amorphous HfO2 on amorphous In2O3, In atom (bonded to 6 O at 2.11 to 2.32 Å; 4.3 Å from the defect's centre; 2.1 Å into the amorphous In2O3 from the interface) at an In vacancy with added 3 H (charge +6; 3.0 Å into the amorphous In2O3 from the interface) in a stack by HSE06 (remark: one small model of the interface; includes a wider rearrangement of the stack; an unsure alignment) -> IAO atomic charge of indium in the electronic ground state 1.21 e